Simulation summary

Rb<sub>4</sub>PdP<sub>2</sub>Se<sub>8</sub> [P-1]; r2SCAN+rVV10; per-atom electron population of the occupied Rb(4p) states: 6.0; occupied Rb 4p band centre relative to the VBM: -10.50 eV; per-atom electron population of the occupied Pd(4d) states: 9.0; occupied Pd 4d band centre relative to the VBM: -2.20 eV; per-atom electron population of the occupied P(3p) states: 2.9; per-atom electron population of the occupied Se(4p) states: 4.6